| Crystal | Symmetry | Case | Theory | Calculated lowest direct bandgap [eV] | lab value |
|---|---|---|---|---|---|
| Zn2SnSiO6 | R3 | -1.2% biaxial strain in the (0001) plane | PBE0@PBE | 5.348 | - |
| ordered Zn0.5Cd0.5Te | P-4m2 | biaxial ε∥ = +3.6%, (001) plane | DFT (PBE) | 0.496 | - |
| PbZrO3 | Amm2 | +1% biaxial strain in the (001) plane | DFT (LDA) | 2.730 | - |
| cubic Y2O3 | - | - | hybrid DFT (HSE06) | 5.776 | band gap = 5.6 eV (approximate value) |
| ScInAl2N4 | Pm | +1.5% biaxial strain in the (100) plane, other dimensions held | SCAN | 2.533 | - |
| ordered AlP0.5Sb0.5 | P3m1 | uniaxial strain ε = -0.5% along [11-20] | GW (G0W0 from PBE) | 1.048 | - |
| ordered ZnS0.5Se0.5 | P3m1 | biaxial ε∥ = +2%, (0001) plane | hybrid DFT (HSE06) | 2.391 | - |
| SrBaHf2O6 | P4/mmm | - | DFT (PBE) | 3.984 | - |
| ordered Sc0.5In0.5N | Pna21 | - | WC | 2.377 | - |
| Pb5SnS4Se2 | C2/m | uniaxial strain ε = -1.5% along [010] | DFT (PBE) | 0.251 | - |
| Cd2STe | P3m1 | +4.5% biaxial strain in the (0001) plane, other dimensions held | B3LYP | 1.252 | - |
| ordered Ga0.5Al0.5Sb | R3m | - | DFT (r2SCAN) | 0.634 | - |